Cs2Cu2GeBr6 in C2/m, #12 | HSE06 | theoretical minimum vertical gap between the valence and conduction bands 2.30 eV | bandgap calculated with spin–orbit coupling (SOC) 2.02 eV